Computed values

HSEsol predicts that a free-standing 2D crystal of GeS has a calculated direct band gap of 1.907 eV.